First-principles data

## Sc2RuGa [P4/mmm]
r²SCAN results
absorption of a small sphere in water (400 to 700 nm): 14 μm²/μm³
absorption of a small sphere in water (700 to 1350 nm): 5.7 μm²/μm³

## NaNp$_{4}$O$_{12}$ [P$\bar{1}$, no. 2]
r2SCAN+U results
formation energy: -2.87 eV/atom